Computed values

Ti2TaNbB8 (space group Pmmm), neutral B vacancy (site 2 of 2), 24-atom cell
functional: GGA-PBEsol
mean outward shift of the defect site's first shell of neighbours: -0.004 Å
largest shift of a host atom: 0.040 Å